First-principles data

crystal  case  functional  remark  In 3d core-level shift (CLS) from the mean In binding energy in the pristine film [eV]
amorphous InGaZnO4  In atom (with a share of the trapped electrons; neighbours O at 2.06, 2.14 and 2.25 Å; nearest metal Ga at 2.68 Å; 2.27 Å from the defect) at an O vacancy (charge 0; the missing O was bonded to 1 In, 1 Ga and 2 Zn; nearest metals Ga at 1.8 Å, In at 2.3 Å, Zn at 2.5 Å, Zn at 2.5 Å and Zn at 3.2 Å)  r²SCAN ΔSCF  not checked against measurements; a learned potential made the glass  0.08